Relaxed structures from a DFT study of the reaction Co(CO)4* → Co(CO)3* + CO* on Si-terminated CoSi2(111) precovered with 2.7 N(CH3)2 per nm²

They can include metastable forms and reference structures, such as a clean host or a free molecule. Learned potentials proposed many of the starting structures, and made any amorphous part.

A slab (C6Co36H18N3Si72), relaxed in rev-vdW-DF2 with the first 54 atoms held:
135
Lattice="11.3475 0 0 -5.6737 9.8272 0 0 0 27.5" pbc="T T F"
Si 0 2.184 6
Si 3.783 2.184 6
Si 7.565 2.184 6
Si -1.891 5.46 6
Si 1.891 5.46 6
Si 5.674 5.46 6
Si -3.782 8.735 6
Si 0 8.735 6
Si 3.783 8.735 6
Co 1.891 1.092 6.772
Co 5.674 1.092 6.772
Co 9.456 1.092 6.772
Co 0 4.368 6.772
Co 3.783 4.368 6.772
Co 7.565 4.368 6.772
Co -1.891 7.643 6.772
Co 1.891 7.643 6.772
Co 5.674 7.643 6.772
Si 0 0 7.544
Si 3.783 0 7.544
Si 7.565 0 7.544
Si -1.891 3.276 7.544
Si 1.891 3.276 7.544
Si 5.674 3.276 7.544
Si -3.783 6.552 7.544
Si 0 6.552 7.544
Si 3.783 6.552 7.544
Si 1.891 1.092 9.088
Si 5.674 1.092 9.088
Si 9.456 1.092 9.088
Si 0 4.368 9.088
Si 3.783 4.368 9.088
Si 7.565 4.368 9.088
Si -1.891 7.643 9.088
Si 1.891 7.643 9.088
Si 5.674 7.643 9.088
Co 0 0 9.861
Co 3.783 0 9.861
Co 7.565 0 9.861
Co -1.891 3.276 9.861
Co 1.891 3.276 9.861
Co 5.674 3.276 9.861
Co -3.783 6.552 9.861
Co 0 6.552 9.861
Co 3.783 6.552 9.861
Si 0 2.184 10.633
Si 3.783 2.184 10.633
Si 7.565 2.184 10.633
Si -1.891 5.46 10.633
Si 1.891 5.46 10.633
Si 5.674 5.46 10.633
Si -3.782 8.735 10.633
Si 0 8.735 10.633
Si 3.783 8.735 10.633
Si 0.001 0.003 12.189
Si 7.583 0.002 12.187
Si -1.877 3.271 12.182
Si 1.899 3.291 12.186
Si 5.692 3.267 12.171
Si -3.752 6.527 12.191
Si 0 6.524 12.194
Si 3.796 6.529 12.188
Si -1.856 9.803 12.179
Co 3.794 2.168 12.894
Co 7.574 2.197 12.946
Co 5.71 5.436 12.949
Co -3.761 8.728 12.907
Co 0.039 8.708 12.942
Co 3.778 8.715 12.947
Co 0.012 2.206 12.959
Co -1.879 5.423 12.999
Co 1.884 5.468 12.984
Si 1.898 1.085 13.668
Si 5.68 1.085 13.668
Si 9.459 1.092 13.683
Si 3.796 4.353 13.66
Si -1.877 7.632 13.684
Si 5.687 7.633 13.658
Si 0.011 4.369 13.808
Si 7.583 4.351 13.786
Si 1.902 7.637 13.79
Si 3.758 2.157 15.166
Si 7.512 2.191 15.239
Si 5.736 5.4 15.242
Si -3.772 8.741 15.196
Si 0.025 8.738 15.239
Si 3.777 8.722 15.247
Si -0.002 2.203 15.262
Si -1.91 5.403 15.316
Si 1.893 5.465 15.288
Co 3.8 4.368 15.939
Co 5.672 7.621 15.941
Co 1.884 1.08 15.973
Co 5.636 1.093 15.966
Co 9.444 1.095 15.971
Co -1.89 7.645 15.98
Co 7.577 4.337 16.229
Co 0.044 4.385 16.243
Co 1.904 7.656 16.225
Si 7.527 0.072 16.613
Si 2.004 3.234 16.614
Si -3.787 6.635 16.614
Si -0.045 6.631 16.614
Si 5.686 9.802 16.585
Si 3.765 0.006 16.676
Si 5.552 3.217 16.711
Si 9.458 3.2 16.73
Si 3.877 6.494 16.663
N -0.88 3.795 18.125
N 6.575 3.774 18.109
N 2.902 7.089 18.076
H 3.958 8.918 18.333
H 7.603 1.93 18.393
H 0.172 1.964 18.393
H 1.834 5.276 18.357
H -2.003 5.579 18.401
H 5.578 5.634 18.366
C 2.228 6.114 18.944
C 3.424 8.168 18.926
C 7.146 2.735 18.982
C -0.185 2.82 18.978
C -1.367 4.892 18.973
C 6.064 4.854 18.965
H -0.516 5.455 19.388
H 2.586 8.66 19.45
H 0.682 3.298 19.466
H 6.897 5.318 19.521
H 1.398 6.612 19.472
H 6.356 2.294 19.617
H 7.911 3.177 19.639
H 5.332 4.452 19.691
H 2.937 5.718 19.695
H 4.12 7.753 19.679
H -0.869 2.45 19.764
H -1.948 4.49 19.822
